Calculated properties

[DFT-PBE] orthorhombic Tb₃CoPd₂Al₃ (space group #44): lattice constant a = 4.364 Å, lattice constant b = 21.25 Å, lattice constant c = 7.673 Å
[MACE-MPA-0 (machine-learned potential)] tetragonal Sr₂TiNbO₆ (space group #123): volume = 13.0 Å³/atom
[revTPSS] PdCo (space group R-3m) (remark: not the ground state): formation energy = 0.16 eV/atom
[DFT-r2SCAN] In2Ag3Bi2 (space group C2/m): density of states within about 0.2 eV of the Fermi level = 0.347 states/eV per atom